Computed values

Cu2HgSiSe4 (space group Pmn21), at 300 K by DFT-r2SCAN → median phonon MFP for thermal transport 64 nm, median group velocity of heat-carrying phonons 1.7 km s⁻¹, median relaxation time of heat-carrying phonons 37 ps
LaYbO3 (space group Pnma), at 300 K by DFT-r2SCAN → median phonon MFP for thermal transport 46 nm, median group velocity of heat-carrying phonons 2.7 km s⁻¹, median relaxation time of heat-carrying phonons 15 ps
MnGaSe3 (space group Cmc21), at 600 K by r2SCAN+rVV10 → median phonon MFP for thermal transport 11 nm, median group velocity of heat-carrying phonons 1.7 km s⁻¹, median relaxation time of heat-carrying phonons 6.3 ps
Ba₃In₂P₄ (space group Pnnm, orthorhombic), T = 600 K by r2SCAN+rVV10 → median phonon MFP for thermal transport 22 nm, median group velocity of heat-carrying phonons 2.0 km s⁻¹, median relaxation time of heat-carrying phonons 10 ps
ilmenite KSbO₃, T = 600 K by DFT-r2SCAN → median phonon MFP for thermal transport 15 nm, median group velocity of heat-carrying phonons 3.1 km s⁻¹, median relaxation time of heat-carrying phonons 4.8 ps
calcite-type NiCO₃, T = 300 K by r2SCAN+U → median phonon MFP for thermal transport 26 nm, median group velocity of heat-carrying phonons 3.8 km s⁻¹, median relaxation time of heat-carrying phonons 6.2 ps
SmMnSbO (space group P4/nmm, tetragonal), T = 300 K by DFT-r2SCAN → median phonon MFP for thermal transport 23 nm, median group velocity of heat-carrying phonons 1.9 km s⁻¹, median relaxation time of heat-carrying phonons 13 ps
La₄N₂S₃ (space group Pnnm, orthorhombic), T = 300 K by DFT-r2SCAN → median phonon MFP for thermal transport 26 nm, median group velocity of heat-carrying phonons 2.3 km s⁻¹, median relaxation time of heat-carrying phonons 11 ps
Pd(SeO3)2 (space group P21/c), at 600 K by DFT-r2SCAN → median phonon MFP for thermal transport 36 nm, median group velocity of heat-carrying phonons 2.7 km s⁻¹, median relaxation time of heat-carrying phonons 12 ps
InSbTe₃ (space group P2₁/m, monoclinic), T = 300 K by r2SCAN+rVV10 → median phonon MFP for thermal transport 28 nm, median group velocity of heat-carrying phonons 1.5 km s⁻¹, median relaxation time of heat-carrying phonons 17 ps
RhNbO₄ (space group P2/c, monoclinic), T = 300 K by DFT-r2SCAN → median phonon MFP for thermal transport 61 nm, median group velocity of heat-carrying phonons 3.5 km s⁻¹, median relaxation time of heat-carrying phonons 14 ps
SrAgAs (space group P6₃/mmc, hexagonal), T = 300 K by DFT-r2SCAN → median phonon MFP for thermal transport 16 nm, median group velocity of heat-carrying phonons 2.0 km s⁻¹, median relaxation time of heat-carrying phonons 9.3 ps